According to r²SCAN, neutral N at an interstitial site in In4CuPd (space group I422) (24-atom cell) (remark: doubtful) has a density of states N(E) averaged over approximately E_F ± 0.4 eV of 0.322 states/eV per atom.

According to r²SCAN, a neutral missing Ca atom in Al9LaCa2 (space group C2/m) (36-atom cell, from the pure elements) has an E_form of 2.16 eV.

At the GGA-PBEsol level, Cd at the Ag position in AgUBa3S6 (space group R-3c) (1 in 4) shows a cell spin magnetic moment of 5 μB and a maximum atom-resolved spin moment of 1.307 μB.

According to r²SCAN, a neutral Sb interstitial in SnCdAsSb (space group I212121) (32-atom cell) has a computed E_gap (HOMO-LUMO) of 0.000 eV.

According to r²SCAN, Se at the Si position (6-fold site) in benitoite-type BaSi4O9 (1 in 8) has a substitutional energy of 8.63 eV.

According to r²SCAN, a neutral P vacancy (site 8 of 8) in In3GaAl4P8 (space group P3m1) (48-atom cell, from the pure elements) has an E_form of 4.64 eV.

According to DFT-LDA, Te substituting for Ir in IrO2 (space group P42/mnm) (1 in 16) (remark: doubtful: it includes the strain energy of another functional's geometry) has a substitutional energy of 0.89 eV.

At the r²SCAN level, the (11-20) face of IrV2C (space group R3m) (7.1 Å film) shows a WF of 4.16 eV.

According to GGA-PBEsol, a (110) thin film of ZrMnSrN3 (about 9 Å thick (on the ordered crystal's own axes), with Ba for the outermost Sr) has a VBM depth below vacuum of 2.68 eV.

According to HISS, the (001) surface of Rh8Ni (space group I4/mmm) (7.5 Å film) (remark: doubtful: it includes the strain energy of another functional's geometry) has a surface energy σ of 2.78 J/m².

At the r²SCAN+SOC level, Si at the C position in GaTi2C (space group R3m) (1 in 7) shows a density of states N(E) averaged over approximately E_F ± 0.4 eV of 0.405 states/eV per atom.

According to r²SCAN, NiRhMg4 (space group P4/mmm) (remark: doubtful) has a density of states N(E) averaged over approximately E_F ± 0.2 eV of 0.374 states/eV per atom.

According to optB88-vdW, Al6GaZn5Hf4 (space group Cm) (far pair) (remark: doubtful: the average over energy may be far from the value at the Fermi level itself, and can even change the other way) has a density of states N(E) averaged over approximately E_F ± 0.4 eV of 0.272 states/eV per atom.

At the HSE level, In2AlCu3Ag6 (space group C2/m) (remark: doubtful: it includes the strain energy of another functional's geometry) shows a heat of formation of -0.02 eV/atom.

According to r²SCAN, Au at the Pd position (site 4 of 4) in In2Pd8La (space group P-1) (1 in 24) has a substitutional energy of 0.13 eV.

At the GGA-PBEsol level, a neutral Ag-on-Rb antisite in Ag3RbSe2 (space group C2/m) (36-atom cell) shows a density of states N(E) averaged over approximately E_F ± 0.4 eV of 0.120 states/eV per atom.

According to r²SCAN, P substituting for C (site 1 of 2) in Ti4C3Sb (space group P63/mmc) (16.7% P) has an a-axis lattice constant of 3.184 Å, a c of 23.90 Å, a ⟨d⟩ from the doped site to its 6 NNs of 2.494 Å and a relative change in mean atomic volume of 5.216 %.

At the r²SCAN level, a (110) thin film of ZnNi2Mo (about 7 Å thick) shows a computed band gap of 0.00 eV.

According to r²SCAN, the (100) face of Nb2ScSi2 (space group P4/mbm) (6.9 Å film) has a ⟨d_NN⟩ of 2.558 Å, a film thickness (nucleus to nucleus) of 5.380 Å and a smallest interatomic separation of 2.435 Å.

According to HSE, InAgMg2Se4 (space group I-42m) has an elastic stiffness coefficient c44 of 23.17 GPa, a ν (Hill average) of 0.352, an isotropic aggregate V_P of 3.968 km/s, a transverse sound velocity v_t of the polycrystalline aggregate of 1.897 km/s and a θ_D^el of 211.2 K.

According to PET-OMat-S (machine-learned potential), a neutral Rh-on-Co antisite in ZnCoRhTi (space group F-43m) (32-atom cell, from the pure elements) has an E_form of -0.86 eV.

According to PET-OMAD-S (machine-learned potential), Hg2BaCs2S4 (space group C2/m) has a bulk elastic modulus of 21 GPa.

At the GGA-PBEsol level, the (10-11) face of Zn7Hf6 (space group R-3m) (4.4 Å film) shows a WF of 3.68 eV.

At the r²SCAN level, BiPt16Sb (space group C2/m) shows a density of states N(E) averaged over approximately E_F ± 0.4 eV of 0.956 states/eV per atom and an excess enthalpy over a mechanical mixture of I4/mmm Pt8Sb and I4/mmm Pt8Bi of 1.013 meV/atom.

According to r²SCAN, the (100) face of BiIn2Ti5 (space group I4/mmm) (6.3 Å film) has a WF of 4.12 eV.

According to HSE12s, the (010) face of Cs2TeO2F4 (space group C2/m) (6.3 Å film) has a computed direct band gap of 5.688 eV.

At the HSE level, the (11-20) surface of Ba2SnTe3 (space group P-3m1) (11.9 Å film) shows a computed direct band gap of 1.510 eV.

According to HSE, the (11-20) face of Sn6Cu5Co (space group R-3) (10.6 Å film) (remark: doubtful) has a density of states N(E) averaged over approximately E_F ± 0.2 eV of 0.453 states/eV per atom.

At the r²SCAN+SOC level, Sn substituting for In in Hf6In2S (space group Fm-3m) (1 in 8) (remark: doubtful) shows a substitutional energy of 0.03 eV.

According to HSE, the (110) face of FeLuNO (space group P4/mmm) (4.6 Å film) has a magnetic moment of 1.00 μB per atom.

According to DFT-LDA, the (001) face of NiZrGe (space group Pnma) (10.9 Å film) has a computed band gap of 0.00 eV.

According to optB88-vdW, the (100) face of Ti3Hf2Ge4 (space group P21/c) (12.9 Å film) has a WF of 4.98 eV.